LaAuZn₂Si [C2, #5], aluminum-on-silicon substitution (Al_Si), 1 in 5 by DFT-r2SCAN → lattice constant a 6.110 Å, b-axis length 10.47 Å, c-axis length 4.315 Å, mean dopant-site bond length (CN = 5) 2.566 Å, relative change in volume per atom 1.007 %